Crystal & Symmetry & System & Method & Remark & Result \\
\hline
reaction Ta(NH3)* → Ta* + NH3* on N-terminated ε-TaN(10-11) & - & - & rev-vdW-DF2 & this method puts whole depositions too far uphill & energy of reaction with all species adsorbed separately -0.02 eV \\
La-doped wurtzite Al0.75Sc0.25N with La on 16.7% of cation sites & - & (0001) film at +2% biaxial strain, one quasi-random Al28Sc12La8N48 cell, lowest unconstrained path found for polarization reversal in 48 formula units & LDA & not checked against measurements & switching barrier E_b 23.5 meV per formula unit \\
amorphous phase of In-Ga-Zn-O with 3:2:1 cation stoichiometry & - & O atom (bonded to 3 In and 1 Ga; 3.84 Å from the defect) at interstitial H (charge +1; as a hydroxyl; nearest metals Ga at 2.4 Å, In at 2.6 Å, In at 2.9 Å, In at 2.9 Å and In at 3.1 Å) & LAK on r2SCAN geometries & such values missed their lab check; a learned potential made the glass; includes a lasting rearrangement of the glass & electric quadrupole coupling constant C_Q of the O-17 nucleus 3.08 MHz \\
gaseous TiCl(NH2)⁻ & - & doublet, anion of: amidochlorotitanium & ωB97X-D3(BJ) & - & Hirshfeld charge of the titanium atom -0.25 e; Hirshfeld charge of the chlorine atom -0.41 e; Hirshfeld charge on the NH2 ligand -0.34 e; Hirshfeld spin on Ti 1.02; Hirshfeld spin on Cl 0.00; Hirshfeld spin population of the amido group -0.02 \\
tungstic oxide & P21/c, #14 & Ca substituting for W & DD-RSH-CAM & this charge state isn't settled & shortest Ca–O bond length, q = -2 2.15 Å; Ca dopant offset from the lattice site at q = -2 0.21 Å; shortest Ca–O bond length, q = -4 2.15 Å; Ca dopant offset from the lattice site at q = -4 0.10 Å \\
bare Ru(0001) & - & C atom (bonded to 2 H, C and Ga, and to Ru of the surface; one of 3 alike) of intact adsorbed GaEt3, coverage 0.99 per nm² & r2SCAN on r2SCAN+rVV10 geometries & at best metastable, as a reacted form is lower & ground-state partial charge on C from Bader analysis -0.38 e; Bader charge on C in the core-hole state, including the charge of the hole -1.17 e; screening electrons gained by the adsorbate with the core hole (Bader count, which overstates charge transfer) 0.59 \\
amorphous In2O3 & - & O atom (bonded to 4 In; 3.82 Å from the defect) at an O vacancy (charge 0; the missing O was bonded to 3 In; nearest metals In at 1.9 Å, In at 2.4 Å, In at 3.1 Å, In at 3.7 Å and In at 3.8 Å) & r²SCAN & such values missed their lab check; a learned potential made the glass; the structure isn't a minimum in HSE06; it may ionize in a larger cell; includes a lasting rearrangement of the glass; the sign means little, as η is near 1 & electric quadrupole coupling constant C_Q of the O-17 nucleus 2.68 MHz; asymmetry η_Q of the quadrupole coupling tensor 0.97 \\
amorphous SiO2 with 4.1 OH per nm² & - & reaction O-H* + Ru(EtCp)2 → O-Ru(EtCp)* + EtCpH (Ru(EtCp)2 = bis(ethylcyclopentadienyl)ruthenium) at a full inhibitor layer of butanoic acid (bound by nPrCOOH + OH* → C4H7O2* + H2O; 3.4 per nm²), 1.45 nm² cell & rev-vdW-DF2//r2SCAN+rVV10 & not checked against measurements; a higher saddle may lie on the way; one patch of a glass that a learned potential made; the slab has a lower form & apparent activation energy relative to the separated reactants 3.38 eV; activation barrier from the adsorbed state 4.19 eV \\
clean (100) surface of TiN & - & reaction Si(nPr)Cl3 → Si(nPr)Cl2* + Cl* (Si(nPr)Cl3 = trichloro(propyl)silane), 1.16 nm² cell, gas at 10 Pa & transition-state theory on r2SCAN+rVV10 & this method missed its lab check on sticking probabilities; the product can fall back, so it assumes a further step that takes 1 s & log10(net TOF / s⁻¹) at 150 °C, without competing reactions 3.0; log10(net TOF / s⁻¹) at 250 °C, without competing reactions 2.5; log10(net TOF / s⁻¹) at 350 °C, without competing reactions 1.9; log10(net TOF / s⁻¹) at 450 °C, without competing reactions 0.0 \\
bare Ir(111) surface & - & C atom (bonded to 2 F, and to 2 Ir of the surface) of intact adsorbed CF2, coverage 0.98 per nm² & r2SCAN ΔSCF on r2SCAN+rVV10 geometries & its lab check passed, but had no case like this & C 1s XPS peak position on a Fermi-referenced binding-energy scale calibrated with one measured line 287.11 eV \\
hexagonal indium(III) nitride & - & W substituting for In & DD-RSH-CAM & - & shortest W–N bond length, q = +3 1.87 Å; W dopant offset from the lattice site at q = +3 0.01 Å \\
amorphous phase of In-Ga-Zn-O with 1:1:2 cation stoichiometry & - & O atom (bonded to 2 In and 2 Zn; 3.06 Å from the defect) at interstitial H (charge -1; as H on metal; nearest metals Zn at 1.7 Å, Zn at 1.7 Å, Zn at 2.7 Å, In at 2.9 Å and Zn at 3.0 Å) & r²SCAN & such values missed their lab check; a learned potential made the glass; usually not the lowest form at this charge & electric quadrupole coupling constant C_Q of the O-17 nucleus -3.58 MHz; asymmetry η_Q of the quadrupole coupling tensor 0.64 \\
gas-phase reaction [Cu(triaz)]2 → 2 Cu(triaz) & - & triaz: 1,3-diisopropyltriazenido & PBE0-D3(BJ) & not checked against measurements; the functionals disagree widely & enthalpy change of dissociation at 298 K 417.2 kJ/mol; ΔS(298 K, 1 bar) for the reaction 232 J/(mol K) \\
ZrO2:Sn (Pca2₁, Sn on 18.8% of cation sites) & - & stress-free, one quasi-random Zr26Sn6O64 cell & HSE06 & not checked against measurements & average high-frequency dielectric constant ε_∞ 4.54 \\
gas-phase dissociative electron attachment e⁻ + AsCl2(NHMe) → AsCl(NHMe) + Cl⁻ & - & - & PBE0-D3(BJ)//ωB97X-D3(BJ) & not checked against measurements & thermochemical onset at 0 K -0.19 eV \\
F-covered InP(110) at a coverage of 5.4 F atoms/nm², starting from the clean surface & - & 1.47 nm² cell & r2SCAN+rVV10 & a rebuilt layer, which a real surface needn't reach & mean net atomic charge (Bader) of added F with 1 P neighbours -0.82 e; average F–P bond length of added F bonded to 1 P 1.571 Å \\
wurtzite AlN with Y on 25% of the cation sites, with the dopants filling whole columns along c & - & stress-free, Al36Y12N48 cell, single domain & r²SCAN & not checked against measurements & stress-form piezoelectric constant (e33) 1.76 C/m2; stress-form piezoelectric constant (e31) -0.66 C/m2; stress-form piezoelectric constant (e15) -0.41 C/m2; effective e31 of a clamped film -1.31 C/m2 \\
SiMe3(OH) adsorbed on bare NiSi(010), in the setting Pnma, whose b is the shortest axis & - & coverage 0.89 per nm², intact & r2SCAN+rVV10 & the thin slab distorts; the surface is metastable, as it has a lower form & surface distortion energy 0.06 eV; adsorbate distortion energy 0.23 eV; ΔE_int of the deformed adsorbate and slab -1.64 eV; nonlocal dispersion contribution to the adsorption energy -0.41 eV \\
MoS2 monolayer with an F adatom density of 1.4 nm⁻² & - & reaction HF(g) → F(surface) + 1/2 H2(g), 1.40 nm² cell & RPBE//r2SCAN+rVV10 & not checked against measurements & mean energy of reaction for building up this coverage from zero 2.15 eV \\
single Mo adatom on Cu(100) with Zn in a quarter of its top layer & - & - & transition-state theory on PBEsol with r2SCAN+rVV10's prefactor & not checked against measurements; the added element's arrangement is assumed & jump rate per path along the easiest diffusion direction at 25 °C 33 s⁻¹; jump rate per path along the easiest diffusion direction at 100 °C 5100 s⁻¹; jump rate per path along the easiest diffusion direction at 250 °C 1.6e+06 s⁻¹; jump rate per path along the easiest diffusion direction at 400 °C 3.9e+07 s⁻¹ \\
additional magnesium atom in the amorphous TiSi matrix & - & relaxed from the largest voids, mean over sites & PBEsol on r2SCAN geometries & the same calculation in r2SCAN missed its lab check; a learned potential made the glass; single hops understate the barrier to diffusion & smallest single-jump activation barrier 1.22 eV; E_sol at the TS of the minimum-barrier hop (vs. bulk Mg) 2.37 eV \\
short-circuited MoSi2(001)/Hf0.5Zr0.5O2(001)/MoSi2(001) capacitor with a ferroelectric Pca2_1 film and Si-terminated electrodes & - & 8 cation planes thick, ordered alloy, tetragonal MoSi2 strained to fit the film, abrupt single-domain model, polarization counted from cubic fluorite & PBEsol on r2SCAN+rVV10 geometries & not checked against measurements & E_z in the film (+z along the out-of-plane polarization) 3.6 MV/cm \\
gaseous Si(NMe2)2 & - & name: bis(dimethylamido)silicon & ωB97X-D3(BJ) & - & Hirshfeld charge of the silicon atom 0.16 e; Hirshfeld charge on each NMe2 ligand -0.08 e \\
a-Si3N4 slab terminated by NH2 (4.3 nm⁻²) and NH (4.3 nm⁻²) & - & MoO2Cl2 adsorbed on a full inhibitor layer of benzotriazole (bound by benzotriazole + NH2* → C6H4N3* + NH3; 3.4 per nm²), 1.16 nm² cell & r2SCAN+rVV10 & one patch of a glass that a learned potential made; the slab has a lower form & shortest adsorbate–surface O–H distance (O of the adsorbate, H of the surface) 2.02 Å; shortest adsorbate–surface Mo–N distance (Mo of the adsorbate, N of the surface) 2.32 Å; height of the precursor's Mo relative to the undisturbed layer's topmost non-H atom -3.2 Å; net QTAIM (Bader) charge of the adsorbed species -0.20 e \\